Calculated properties

* α-Al2O3 (space group R-3c, no. 167), Ca-Zr pair (CaAl–ZrAl), -1 charge state, S = 1/2, symmetry close to C3: HSE06 total spin-up minus spin-down population of the Al atoms 0.02 electrons, total spin-up minus spin-down population of the Ca atoms 0.05 electrons, total spin-up minus spin-down population of the O atoms 0.26 electrons, total spin-up minus spin-down population of the Zr atoms 0.67 electrons
* wurtzite AlN, Mg-Zr pair (MgAl–ZrAl), spin-1/2 center with charge +1, near-Cs symmetry: PBEsol on HSE06 geometries total spin-up minus spin-down population of the Al atoms 0.01 electrons, total spin-up minus spin-down population of the Mg atoms 0.02 electrons, total spin-up minus spin-down population of the N atoms 0.96 electrons, total spin-up minus spin-down population of the Zr atoms 0.00 electrons